{"formula": "intermediate in the aqueous cleavage of the Si-H bond of Si(OH)3-H by F⁻ with NH4⁺", "case": "3 further explicit waters, etchant at 1 mol/L, its parts already together, associative path; at this point: adduct", "xc": "ωB97M-V/SMD//B3LYP-D4", "WBI of the Si–H bond to the leaving group": 0.81, "q_IAO(central Si) [e]": 1.68, "IAO charge q(H) of the leaving atom [e]": -0.27, "Wiberg index of the Si–F bond just formed": 0.45}
{"formula": "third intermediate in the aqueous oxidation of the Si-H bond of SiH(NH2)2-H (a cluster model of hydrogen-rich nitride or polysilazane) by HO2⁻", "case": "3 further explicit waters, etchant at 1 mol/L, multistep oxidation; at this point: adduct", "xc": "ωB97M-V/SMD//B3LYP-D4", "WBI of the Si–H bond to the leaving group": 0.76, "q_IAO(central Si) [e]": 1.27, "IAO charge q(H) of the leaving atom [e]": -0.31}